Q: What does TASK give for tetragonal As₂BaMgOSr₂ in I4mm, No. 107 (keeping the BaSr₂MgSb₂O lattice)?
A: The calculated smallest direct gap is 1.715 eV.

Q: What does PBEsol give for CsRbO2 in C2/c (on the lattice of CsKO2)?
A: The calculated smallest direct gap is 2.275 eV.